Computed values

| compound | case | theory | remark | NQCC C_Q for ¹⁷O [MHz] |
|---|---|---|---|---|
| amorphous InGaZnO$_4$ | O atom (bonded to 1 In, 1 Ga and 2 Zn; 3.48 Å from the defect) at interstitial H (charge +1; as a hydroxyl; nearest metals Ga at 2.4 Å, In at 2.5 Å, In at 2.7 Å, In at 2.9 Å and In at 3.0 Å) | LAK on r2SCAN geometries | such values missed their lab check; a learned potential made the glass | 3.04 |